Calculated properties

Calculations on the Pd2Pt5Mg (100) surface (I4/mmm, no. 139) (3.9 Å thick film) with SevenNet-0 (machine-learned potential) yield a surface formation energy of 1.53 J/m².
With PBEsol, we obtain for the CdMgSSe (010) surface (Cm, no. 8) (10.4 Å thick film) an electron affinity χ of 3.95 eV.
With r2SCAN, we obtain for tin on the aluminum site (SnAl) in AlGa3PAs3 (Pc, no. 7) (1 in every 4 substituted) a substitution energy E_sub of 1.41 eV.
Calculations on Cs2PdCuCl6 (I4/mmm) with PBEsol yield a density of states N(E) averaged over approximately EF ± 0.4 eV of 0.216 states/eV per atom.
Calculations on the AlGaInP3 (010) surface (Cc, no. 9) (17.8 Å thick film) with PET-OMat-S+D3(BJ) (machine-learned potential) yield a surface formation energy of 1.02 J/m².
Calculations on tantalum on the tungsten site (TaW) (site 1 of 2) in MoW4C5 (P-6m2, no. 187) (1 in every 16 substituted) with HSE06 yield a substitution energy E_sub of -0.12 eV.
With HSEsol, we obtain for a film with its surfaces parallel to the (001) planes of AlLa3Mg (~11 Å thick ({110} of the parent tetragonal lattice), outermost La replaced by Lu) a work function φ of 3.51 eV.
With r2SCAN+rVV10, we obtain for Cd2Zn3S4Se (Imm2) a theoretical band gap of 1.68 eV.
With r2SCAN, we obtain for Nb substituting for W in WIrO6 (Fm-3m) (1 in 4) (remark: doubtful) a substitution energy E_sub of -0.66 eV.
With r2SCAN+D3(BJ), we obtain for W3SeS5 (Cm, no. 8) a mean separation ⟨d⟩ between sulfur and its 3 closest neighbors of 2.405 Å and a mean separation ⟨d⟩ between selenium and its 3 closest neighbors of 2.529 Å.
Calculations on the AgSrTeF (100) surface (P4/nmm, no. 129) (10.7 Å thick film) with HISS yield a theoretical minimum direct band gap of 1.615 eV.
With r2SCAN+D3(BJ), we obtain for a freestanding sheet of HgTeSe2 (C2/m, no. 12) (1L) a VBM depth below vacuum of 5.73 eV.
Calculations on a neutral ruthenium vacancy defect (VRu) in IrRuO4 (I41md, no. 109) (24-atom cell, chemical potentials of the pure elements) with r2SCAN (remark: doubtful) yield a ΔEf of 4.56 eV.
Calculations on VCaRbI6 (P312, no. 149) with r2SCAN yield a ρ of 3.799 g/cm3, an average nearest-neighbour interatomic distance of 2.933 Å, an a of 7.700 Å, a unit-cell edge length c of 7.985 Å and a nearest-neighbor distance averaged over I atoms of 2.801 Å.
Calculations on a (001) film of La3RhSe2 (about 9 Å thick (on the ordered crystal's own axes), with S for the outermost Se) with WC yield a density of states N(E) averaged over approximately EF ± 0.2 eV of 0.716 states/eV per atom.
With PET-OMAD-S (machine-learned potential), we obtain for the Al2Ga3N2P3 (010) surface (Cm, no. 8) (7.1 Å thick film) a surface formation energy of 0.90 J/m².